Computed values

## Ca3CuAl4 in Pmmn
r²SCAN results
ω_p: 3.04 eV
square root of the mean-square Fermi velocity: 4.13 ×10⁵ m/s
λ × ρ_0: 27.6 ×10⁻¹⁶ Ω m²
ω_p,min: 0.95 eV
largest principal plasma frequency: 4.02 eV
product of bulk resistivity and mean free path (ρ_0λ) along the optimal axis: 19.3 ×10⁻¹⁶ Ω m²

## η-Mo3Ni3C
r²SCAN results
ω_p: 2.31 eV
square root of the mean-square Fermi velocity: 1.49 ×10⁵ m/s
λ × ρ_0: 15.2 ×10⁻¹⁶ Ω m²
spin polarization of the current: 11 %

## VMn3Ir12 in P4/mmm, no. 123
r²SCAN results
ω_p: 4.84 eV
square root of the mean-square Fermi velocity: 3.89 ×10⁵ m/s
λ × ρ_0: 9.06 ×10⁻¹⁶ Ω m²
ω_p,min: 3.79 eV
largest principal plasma frequency: 5.28 eV
product of bulk resistivity and mean free path (ρ_0λ) along the optimal axis: 7.75 ×10⁻¹⁶ Ω m²

## Ni8Au in I4/mmm, no. 139
r²SCAN results
ω_p: 6.29 eV
square root of the mean-square Fermi velocity: 3.74 ×10⁵ m/s
λ × ρ_0: 6.82 ×10⁻¹⁶ Ω m²
ω_p,min: 5.99 eV
largest principal plasma frequency: 6.43 eV
product of bulk resistivity and mean free path (ρ_0λ) along the optimal axis: 6.80 ×10⁻¹⁶ Ω m²